Formula, System, Functional, Mean Bader charge of La [e], Mean Bader charge of Hf [e], Mean Bader charge of O [e]
polar orthorhombic HfO2 (space group 29) with cation-site La at 6.25% and compensating O vacancies on 1.56% of the O sublattice, "coherent with the (001) plane of the polar phase at +2% biaxial strain, in its own most stable orientation, one SQS supercell (Hf30La2O63)", r2SCAN+rVV10, 2.14, 2.73, -1.37